We ran rev-vdW-DF2//r2SCAN+rVV10 on the reaction RuO4 → RuO3* + O* (dissociative adsorption) on adsorbate-free Pt(111) (in-plane supercell area 1.07 nm²) (remark: r2SCAN+rVV10 missed its lab check on barriers; its electronic state is in doubt) and found that its relative energy of the transition state (zero = separated reactants) is -1.13 eV and its reverse activation energy is 0.50 eV.
We ran DFT (r2SCAN) on O hopping between interstitial positions in Ti2AlC (space group P63/mmc) (highest saddle point for diffusion in the (001) plane, O coordinated by 1 Al and 2 Ti) and found that its vibrational quantum of O for the lower of two modes orthogonal to the reaction coordinate (rigid host) is 49 meV and its higher vibrational energy ħω of O perpendicular to the migration path (host atoms fixed) is 69 meV.
We ran r2SCAN+rVV10 on an O atom (bonded to H and C, and to Cu of the surface) of intact adsorbed EtOH on adsorbate-free Cu(111) (θ = 1.14 nm⁻²) and found that its r(O-H) is 0.97 Å, its r(O-C) is 1.45 Å, its adsorbate–surface O–Cu bond length is 2.15 Å and its z coordinate relative to the highest non-hydrogen atom of the slab without adsorbate is 2.2 Å.
When tetrakis(dimethylamido)hafnium adsorbed on a full inhibitor layer of 1,2,4-triazole (bound by triazole → C2H3N3*; 3.8 per nm²), less one molecule per cell, on clean ruthenium (0001) surface (in-plane cell area 1.57 nm²) is calculated with transition-state theory on rev-vdW-DF2//r2SCAN+rVV10 (remark: not checked against measurements; it binds more strongly between the inhibitors; with estimated vibrations), the Arrhenius desorption activation energy of the intact molecule at 250 °C is 0.69 eV, the log10 k_des (k_des in s⁻¹) for desorption of the intact molecule at 150 °C is 10.9 and the log10 k_des (k_des in s⁻¹) for desorption of the intact molecule at 250 °C is 12.5.